DFT results

According to harmonic transition-state theory on RPBE//rev-vdW-DF2, the reaction Mo(CH2CHCH2)Cp(CO)2* → Mo(CH2CHCH)Cp(CO)2* + H* on Mo(110) precovered with 4.6 NH per nm² (in-plane cell area 1.75 nm²) (remark: the barrier may be too high, as the path starts above the reactants' lowest state; may be too fast, as any rise to the separated fragments isn't counted) has a log10 of the forward rate constant in s⁻¹ at 200 °C of 2.5, a log10 of the forward rate constant in s⁻¹ at 300 °C of 4.4, a log10 of the forward rate constant in s⁻¹ at 400 °C of 5.8 and a log10 γ (reaction probability per gas-phase collision with the surface, no blocking by the layer, 300 °C) of -0.2.

According to HSE06 on r²SCAN geometries, an O atom (bonded to 1 In and 3 Zn; 3.28 Å from the defect) at an O vacancy with two H 4.1 and 4.2 Å away (charge 0; as two H on metals; the missing O was bonded to 4 In; the metals nearest to the vacant site are In at 2.3 Å, In at 2.6 Å, In at 2.6 Å, In at 2.8 Å and Zn at 3.0 Å) in amorphous In-Zn-O with In:Zn = 1:2 (remark: such values missed their lab check; a learned potential made the glass) has a ¹⁷O quadrupole coupling constant (C_Q) of -2.39 MHz.